Simulation summary

We ran DFT (PBE) on GaAlAsSb (space group #156) (-1% uniaxial strain along [1-100]) and found that its ΔE vs. the undeformed cell is 0.571 meV/atom and its uniaxial stress (tension positive) is -0.776 GPa.